Within HSE06 (relaxed in HSE06), interstitial molecular N2 in amorphous indium zinc oxide (In:Zn = 1:5) (ε_F at the CBM, chemical potential taken from N2 gas) (remark: a learned potential made the glass; not checked against measurements; without dispersion) is found to have a standard deviation of the defect formation energy over void-adjacent sites (q = 0) of 0.49 eV.